{"compound": "CoIn5", "space_group": "I4/mcm", "method": "HSE06 hybrid DFT", "N(E) within ~0.4 eV of E_F [states/eV per atom]": 0.329}